Calculated properties

zinc-blende GaAs (F-43m, #216), complex of an arsenic-site vacancy and a silicon dopant on a gallium site, net spin 0 μB at charge 0 and 1 μB at charge -1
functional: HISS + one-dimensional multiphonon theory with HSE06 coupling
remark: the same atoms are lower as another defect; such values missed their lab check badly, and real capture can be far faster
electron trapping cross-section at 300 K, direct multiphonon mechanism, trap charge 0 before capture: 1.3e-15 cm²